First-principles data

compound & theory & remark & migration barrier of the Re interstitial or interstitialcy (along [4-510]) [eV] \\
\hline
Re diffusion along the Σ7 (21-30)[0001] symmetric tilt grain boundary in hcp Ru & r2SCAN & this method missed its lab check; may depend on the cell's width & 3.77 \\